Q: What does r2SCAN give for MAX-phase Mo₂GaC?
A: The volume is 13.2 Å³ per atom.